Computed values

Crystal, System, Functional, Remark, Segregation energy from a substitutional site in bulk Mo (negative if bound) [eV]
Ta at the Σ11 (113)[1-10] symmetric tilt grain boundary in bcc Mo, "substituting for Mo 2.7 Å from the boundary plane, one solute atom per 0.99 nm²", r2SCAN meta-GGA, this method missed its lab check, -0.06